Simulation summary

LiHgZn7GaSe2S8 (P21, #4) by r²SCAN+rVV10 -> volume 21 Å³/atom